Calculated properties

Formula  System  Functional  Remark  Result
Ge DB (Ge_2Si back-bonded) near SiO₂/relaxed Si₀.₂₅Ge₀.₇₅(001)  z = 0.5 Å into Si₀.₂₅Ge₀.₇₅, with z = 0 at interface 2  DFT-HSE06  one site in one model; this method failed its lab check on Si and SiC  Hubbard U of the defect level, U_eff, with q = 0 as the middle charge state 0.55 eV
indium gallium oxide (amorphous, 1 In per 1 Ga)  O atom (bonded to 1 In and 2 Ga; 3.66 Å from the defect) at interstitial H (charge -1; as H on metal; nearest metals In at 1.8 Å, Ga at 2.3 Å, Ga at 2.9 Å, In at 3.0 Å and Ga at 3.2 Å)  DFT-r2SCAN  not checked against measurements; a learned potential made the glass; usually not the lowest form at this charge; without the cell's charged background, about 0.2 eV higher per unit of positive charge; with the core hole its sign may differ  O 1s binding energy shift in the initial-state approximation, relative to the O mean in the pristine film -0.04 eV; ΔE_B(O 1s, initial state) with respect to the same site in the defect-free cell -0.05 eV
the gas-phase dissociative electron attachment e⁻ + WHCl → WCl⁻ + H  -  PBE0-D3(BJ)//ωB97X-D3(BJ)  not checked against measurements  thermodynamic threshold (T = 0 K) 1.54 eV
dimerized Si(100) (2×1) with a monolayer of H, one on each dimer atom  C atom (in C13H17HfO; bonded to 3 H and C; 3.8 Å above the adsorbate-free surface's top heavy atom) of the adsorbed product of the step Si-H* + Hf(MeCp)2Me(OMe) → Si-Hf(MeCp)2(OMe)* + CH4, adsorbed at an areal density of 0.85/nm²  r²SCAN ΔSCF on r²SCAN+rVV10 geometries  not checked against measurements; the product may have lower forms  core-level C 1s binding-energy shift (relative to C bonded to 3 H and C in gaseous Hf(MeCp)2Me(OMe)) -0.30 eV; initial-state part of the C 1s shift (relative to C bonded to 3 H and C in gaseous Hf(MeCp)2Me(OMe)) 0.86 eV; final-state (screening) part of the C 1s shift (relative to C bonded to 3 H and C in gaseous Hf(MeCp)2Me(OMe)) -1.16 eV